First-principles data

At the DFT-LDA level, orthorhombic Na2CdSiS2Se2 (space group #42) shows a formation energy of -0.82 eV/atom.